Calculated properties

Crystal & System & Functional & Remark & Result \\
\hline
amorphous ternary oxide containing indium and zinc in a mole ratio of 1 to 3 & Zn atom (bonded to 4 O; 2.56 Å from the defect) at an O vacancy holding two H (charge +2; as one H on metal and a hydroxyl; the missing O was bonded to 4 Zn; nearest metals Zn at 1.9 Å, Zn at 1.9 Å, Zn at 2.1 Å, Zn at 3.2 Å and Zn at 3.4 Å) & HSE06 on r2SCAN geometries & such values missed their lab check; a learned potential made the glass & ⁶⁷Zn quadrupolar coupling constant C_Q 13.9 MHz \\
amorphous ternary oxide containing gallium and zinc in a mole ratio of 1 to 1 & Zn atom (bonded to 3 O; to 4 O without the defect; 2.19 Å from the defect) at an O vacancy (charge +2; the missing O was bonded to 1 Ga and 3 Zn; nearest metals Ga at 2.1 Å, Zn at 2.2 Å, Zn at 2.3 Å, Zn at 2.4 Å and Zn at 3.7 Å) & LAK on r2SCAN geometries & such values missed their lab check; a learned potential made the glass & ⁶⁷Zn quadrupolar coupling constant C_Q 56.9 MHz \\
amorphous ternary oxide containing gallium and zinc in a mole ratio of 1 to 5 & Zn atom (bonded to 4 O and 1 H; to 4 O without the defect; 1.78 Å from the defect) at an O vacancy holding one H (charge +1; as H on metal; the missing O was bonded to 1 Ga and 3 Zn; nearest metals Zn at 1.9 Å, Ga at 2.0 Å, Zn at 2.0 Å, Zn at 2.4 Å and Zn at 3.1 Å) & r²SCAN & such values missed their lab check; a learned potential made the glass & ⁶⁷Zn quadrupolar coupling constant C_Q 21.2 MHz; asymmetry η_Q of the quadrupole coupling tensor 0.44 \\
amorphous In-Ga-Zn oxide (In:Ga:Zn = 3:1:2) & Zn atom (bonded to 6 O; 3.86 Å from the defect) at an O vacancy (charge 0; the missing O was bonded to 3 In; nearest metals In at 1.9 Å, In at 1.9 Å, In at 2.3 Å, Zn at 3.5 Å and Zn at 3.5 Å) & HSE06 on r2SCAN geometries & such values missed their lab check; a learned potential made the glass & ⁶⁷Zn quadrupolar coupling constant C_Q 14.9 MHz \\
amorphous 2:1:3 indium-gallium-zinc oxide & Zn atom (bonded to 4 O at 1.89 to 2.04 Å), no defects, quench #6 & LAK on r2SCAN geometries & such values missed their lab check; a learned potential made the glass & ⁶⁷Zn quadrupolar coupling constant C_Q -20.8 MHz \\
amorphous ternary oxide containing indium and zinc in a mole ratio of 1 to 5 & Zn atom (bonded to 4 O; 3.57 Å from the defect) (the higher in coupling of 2 such) at an O vacancy (charge 0; the missing O was bonded to 1 In and 3 Zn; nearest metals Zn at 1.7 Å, Zn at 1.7 Å, Zn at 1.7 Å, In at 2.5 Å and In at 3.4 Å) & HSE06 on r2SCAN geometries & such values missed their lab check; a learned potential made the glass & ⁶⁷Zn quadrupolar coupling constant C_Q 33.8 MHz \\
amorphous 1:1:2 indium-gallium-zinc oxide & Zn atom (bonded to 4 O; 3.04 Å from the defect) at interstitial H (charge -1; as a hydroxyl; nearest metals Zn at 2.5 Å, Zn at 2.6 Å, Ga at 2.7 Å, In at 2.9 Å and Zn at 3.0 Å) & r²SCAN & such values missed their lab check; a learned potential made the glass; metals trap two of the electrons, and in HSE06 such forms are almost never as stable as charge +1; includes a lasting rearrangement of the glass & ⁶⁷Zn quadrupolar coupling constant C_Q -18.7 MHz; asymmetry η_Q of the quadrupole coupling tensor 0.65 \\
amorphous ternary oxide containing gallium and zinc in a mole ratio of 1 to 2 & Zn atom (bonded to 4 O; 3.72 Å from the defect) at an O vacancy (charge 0; the missing O was bonded to 1 Ga and 2 Zn; nearest metals Zn at 1.3 Å, Ga at 1.6 Å, Zn at 2.2 Å, Zn at 3.4 Å and Ga at 3.4 Å) & r²SCAN & such values missed their lab check; a learned potential made the glass & ⁶⁷Zn quadrupolar coupling constant C_Q 32.0 MHz; asymmetry η_Q of the quadrupole coupling tensor 0.61 \\
amorphous In-Ga-Zn oxide (In:Ga:Zn = 1:2:1) & Zn atom (bonded to 4 O at 1.93 to 1.97 Å), defect-free, quenched sample 6 & LAK on r2SCAN geometries & such values missed their lab check; a learned potential made the glass & ⁶⁷Zn quadrupolar coupling constant C_Q 13.2 MHz \\
amorphous In-Zn oxide (In:Zn = 1:2) & Zn atom (bonded to 4 O; 3.14 Å from the defect) at an O vacancy (charge +2; the missing O was bonded to 2 In and 2 Zn; nearest metals Zn at 1.9 Å, In at 1.9 Å, Zn at 2.0 Å, In at 2.5 Å and Zn at 3.0 Å) & LAK on r2SCAN geometries & such values missed their lab check; a learned potential made the glass & ⁶⁷Zn quadrupolar coupling constant C_Q 12.4 MHz \\
amorphous In-Ga-Zn oxide (In:Ga:Zn = 5:1:3) & Zn atom (bonded to 5 O at 1.98 to 2.15 Å), defect-free, quenched sample 5 & r2SCAN with semicore states & such values missed their lab check; a learned potential made the glass & ⁶⁷Zn quadrupolar coupling constant C_Q 22.5 MHz \\
amorphous ternary oxide containing gallium and zinc in a mole ratio of 2 to 1 & Zn atom (bonded to 4 O; 3.68 Å from the defect) at an O vacancy holding one H (charge +1; as H on metal; the missing O was bonded to 3 Ga; nearest metals Ga at 1.6 Å, Ga at 2.2 Å, Ga at 2.7 Å, Zn at 3.2 Å and Ga at 3.5 Å) & r²SCAN & such values missed their lab check; a learned potential made the glass; the sign means little, as η is near 1 & ⁶⁷Zn quadrupolar coupling constant C_Q -15.7 MHz; asymmetry η_Q of the quadrupole coupling tensor 0.94 \\
amorphous 1:4:1 indium-gallium-zinc oxide & Zn atom (neighbours O at 1.91, 1.97 and 2.01 Å; H at 1.71 Å; nearest metal Zn at 2.71 Å; 1.71 Å from the defect) at an O vacancy holding one H (charge +1; as H on metal; the missing O was bonded to 1 In, 1 Ga and 2 Zn; nearest metals Zn at 1.9 Å, Zn at 1.9 Å, In at 2.2 Å, Ga at 2.5 Å and Ga at 3.6 Å) & r²SCAN & such values missed their lab check; a learned potential made the glass; the sign means little, as η is near 1 & ⁶⁷Zn quadrupolar coupling constant C_Q -17.1 MHz; asymmetry η_Q of the quadrupole coupling tensor 0.90 \\
amorphous 2:1:2 indium-gallium-zinc oxide & Zn atom (bonded to 5 O at 1.91 to 2.22 Å), no defects, quench #6 & LAK on r2SCAN geometries & such values missed their lab check; a learned potential made the glass & ⁶⁷Zn quadrupolar coupling constant C_Q 29.1 MHz \\
amorphous 1:3:6 indium-gallium-zinc oxide & Zn atom (bonded to 4 O; 2.37 Å from the defect) at interstitial H (charge +1; as a hydroxyl; nearest metals Zn at 2.3 Å, Zn at 2.4 Å, Ga at 2.5 Å, Zn at 2.6 Å and Ga at 2.7 Å) & HSE06 on r2SCAN geometries & such values missed their lab check; a learned potential made the glass & ⁶⁷Zn quadrupolar coupling constant C_Q -18.0 MHz \\
amorphous InGaZnO4 quenched at 270 K/ps & Zn atom (bonded to 4 O; 3.82 Å from the defect) at two interstitial H from a split H2 (charge 0; as one H on metal and a hydroxyl; the metals nearest to either H are Zn at 1.7 Å, In at 2.1 Å, Zn at 2.5 Å, Zn at 2.5 Å and In at 2.7 Å) & HSE06 on r2SCAN geometries & such values missed their lab check; a learned potential made the glass & ⁶⁷Zn quadrupolar coupling constant C_Q 23.1 MHz \\
amorphous ternary oxide containing indium and zinc in a mole ratio of 5 to 1 & Zn atom (bonded to 4 O at 1.91 to 2.15 Å), no defects, quench #6 & LAK on r2SCAN geometries & such values missed their lab check; a learned potential made the glass & ⁶⁷Zn quadrupolar coupling constant C_Q 21.8 MHz \\